First-principles data

1. model SiOCH: methylated a-SiO2, 2.8 Si-CH3 nm⁻², 1.4 OH nm⁻², reaction O-H* + Hf(NMe2)4 → O-Hf(NMe2)3* + HNMe2 (Hf(NMe2)4 = tetrakis(dimethylamido)hafnium) at a full inhibitor layer of butylphosphonic acid (bound by BuPO3H2 + OH* → PC4H10O3* + H2O; 0.7 per nm²), 1.45 nm² periodic slab, gas held at 10 Pa: transition-state theory on r2SCAN+rVV10 (remark: not checked against measurements; from a constrained structure, not a true saddle; one patch of a glass that a learned potential made; the slab may have a lower form; the top may be a constrained point on the way into the layer; with estimated vibrations) common logarithm of the net per-site reaction rate in s⁻¹ at 150 °C, competition from other reactions ignored -2.6, common logarithm of the net per-site reaction rate in s⁻¹ at 250 °C, competition from other reactions ignored -3.1, common logarithm of the net per-site reaction rate in s⁻¹ at 350 °C, competition from other reactions ignored -3.5
2. amorphous Al2O3 surface bearing 7.2 OH groups per nm², reaction AsH3 → AsH2* + H*, 1.11 nm² periodic slab, gas held at 10 Pa: transition-state theory on ωB97M-V//r2SCAN+rVV10 (remark: r2SCAN+rVV10 missed its lab check on sticking probabilities; one patch of a glass that a learned potential made; the product can fall back, so it assumes a further step that takes 1 s; the slab has a lower form; with estimated vibrations) common logarithm of the net per-site reaction rate in s⁻¹ at 150 °C, competition from other reactions ignored -29.0, common logarithm of the net per-site reaction rate in s⁻¹ at 250 °C, competition from other reactions ignored -25.6, common logarithm of the net per-site reaction rate in s⁻¹ at 350 °C, competition from other reactions ignored -23.2, common logarithm of the net per-site reaction rate in s⁻¹ at 450 °C, competition from other reactions ignored -21.5
3. amorphous HfO2 surface bearing 6.7 OH groups per nm², reaction [C2H5O]* + Ru(EtCp)2 → EtCp* + [C2H5O]Ru(EtCp) (Ru(EtCp)2 = bis(ethylcyclopentadienyl)ruthenium) at a full inhibitor layer of ethanol (bound by EtOH + OH* → C2H5O* + H2O; 5.9 per nm²), less one molecule per cell,, 1.19 nm² periodic slab, gas held at 10 Pa: transition-state theory on optB88-vdW//r2SCAN+rVV10 (remark: not checked against measurements; from a constrained structure, not a true saddle; one patch of a glass that a learned potential made; the final products' energy is unknown; with estimated vibrations) common logarithm of the net per-site reaction rate in s⁻¹ at 150 °C, competition from other reactions ignored -54.3, common logarithm of the net per-site reaction rate in s⁻¹ at 250 °C, competition from other reactions ignored -44.3, common logarithm of the net per-site reaction rate in s⁻¹ at 350 °C, competition from other reactions ignored -37.4
4. bare Cu(111), reaction Hhfac → C5HF6O2* + H* (by C-H scission; Hhfac = hexafluoroacetylacetone (enol)), 0.88 nm² cell, gas at 10 Pa: transition-state theory on optB88-vdW//r2SCAN+rVV10 (remark: r2SCAN+rVV10 missed its lab check on sticking probabilities; assumes that the H is carried off; with estimated vibrations) common logarithm of the net per-site reaction rate in s⁻¹ at 150 °C, competition from other reactions ignored -11.6, common logarithm of the net per-site reaction rate in s⁻¹ at 250 °C, competition from other reactions ignored -9.5, common logarithm of the net per-site reaction rate in s⁻¹ at 350 °C, competition from other reactions ignored -7.9, common logarithm of the net per-site reaction rate in s⁻¹ at 450 °C, competition from other reactions ignored -6.8
5. amorphous Si3N4 with surface densities of 4.3 NH2 and 4.3 NH per nm², reaction [C2H3O2]* + Mo(cht)(CO)3 → [C2H3O2]Mo(cht)(CO)2* + CO (Mo(cht)(CO)3 = tricarbonyl(cycloheptatriene)molybdenum) at a full inhibitor layer of acetic acid (bound by AcOH + NH2* → C2H3O2* + NH3; 4.3 per nm²), 1.16 nm² periodic slab, gas held at 10 Pa: transition-state theory on optB88-vdW//r2SCAN+rVV10 (remark: not checked against measurements; an unconfirmed saddle; its edge-sharing tetrahedra may be unusually reactive; one patch of a glass that a learned potential made; the slab has a lower form; with estimated vibrations) common logarithm of the net per-site reaction rate in s⁻¹ at 150 °C, competition from other reactions ignored -10.8, common logarithm of the net per-site reaction rate in s⁻¹ at 250 °C, competition from other reactions ignored -8.9, common logarithm of the net per-site reaction rate in s⁻¹ at 350 °C, competition from other reactions ignored -7.6
6. W (110), bare, reaction MoOCl4 → MoOCl3* + Cl* at a full inhibitor layer of butanethiol (bound by BuSH → C4H9* + S* + ½ H2; 2.7 per nm²), 1.48 nm² periodic slab, gas held at 10 Pa: transition-state theory on optB88-vdW//r2SCAN+rVV10 (remark: not checked against measurements; an unconfirmed saddle; the inhibitors move aside, over an unknown barrier; with estimated vibrations) common logarithm of the net per-site reaction rate in s⁻¹ at 250 °C, competition from other reactions ignored 4.2, common logarithm of the net per-site reaction rate in s⁻¹ at 400 °C, competition from other reactions ignored 4.1, common logarithm of the net per-site reaction rate in s⁻¹ at 550 °C, competition from other reactions ignored 3.6
7. Ru (0001), bare, reaction Ru(tmm)(CO)3 → Ru(tmm)(CO)3* (between the inhibitors; Ru(tmm)(CO)3 = tricarbonyl(trimethylenemethane)ruthenium) at a full inhibitor layer of thiophene (bound by thiophene → C4H4S*; 2.5 per nm²), less one molecule per cell,, 1.57 nm² periodic slab, gas held at 10 Pa: transition-state theory on rev-vdW-DF2//r2SCAN+rVV10 (remark: not checked against measurements; from a constrained structure, not a true saddle; the product can fall back, so it assumes a further step that takes 1 s; the top may be a constrained point on the way into the layer; with estimated vibrations) common logarithm of the net per-site reaction rate in s⁻¹ at 150 °C, competition from other reactions ignored 2.5, common logarithm of the net per-site reaction rate in s⁻¹ at 250 °C, competition from other reactions ignored -0.1, common logarithm of the net per-site reaction rate in s⁻¹ at 350 °C, competition from other reactions ignored -2.3
8. clean TiN(100) surface, reaction [C4H3S]* + Ru(tmm)(CO)3 → [C4H3S]Ru(tmm)(CO)2* + CO (Ru(tmm)(CO)3 = tricarbonyl(trimethylenemethane)ruthenium) at a full inhibitor layer of thiophene (bound by thiophene → C4H3S* + ½ H2; 3.9 per nm²), less one molecule per cell,, 1.78 nm² periodic slab, gas held at 10 Pa: transition-state theory on optB88-vdW//r2SCAN+rVV10 (remark: not checked against measurements; an unconfirmed saddle; other bonds change too; with estimated vibrations) common logarithm of the net per-site reaction rate in s⁻¹ at 150 °C, competition from other reactions ignored -11.4, common logarithm of the net per-site reaction rate in s⁻¹ at 250 °C, competition from other reactions ignored -7.6, common logarithm of the net per-site reaction rate in s⁻¹ at 350 °C, competition from other reactions ignored -6.4